Calculated properties

Compound; Symmetry; Theory; Spectral reflectance R(λ) at 450 nm [%]; Spectral reflectance R(λ) at 550 nm [%]; Spectral reflectance R(λ) at 633 nm [%]; Spectral reflectance R(λ) at 650 nm [%]
SrCaPd4Ge2; P-6m2; r²SCAN; 41; 45; 61; 65